Simulation summary

* Ge2SSe2Te in #156: PET-MAD-S 1.6 (machine-learned potential) (remark: doubtful: it includes the strain energy of another functional's geometry) heat of formation -0.09 eV/atom
* Mg2Hg5S7 in #160: HSE theoretical Eg 1.00 eV
* BaCo2F6 in P-31m, +0.8% uniaxial strain along [11-20]: HSE net spin moment 0.67 μB per atom
* KTaF6 in #148: GGA-PBEsol theoretical Eg^dir 6.635 eV
* LiAlSe2 in #166: r²SCAN cell volume per atom 18.7 A^3/atom
* Y4In3GaSe2 in #6, +2.4% axial strain in the [010] direction: MS-B86bl cell volume per atom 25.3 A^3/atom
* La2Ag2SiSn in #156: PET-OMat-S (machine-learned potential) (remark: without LO-TO splitting) highest Γ-point phonon frequency 221 cm-1
* Ir4Ga4AlB in #12: GGA-PBEsol min. optical phonon freq. at Γ (imag. as negative) 35.45 cm-1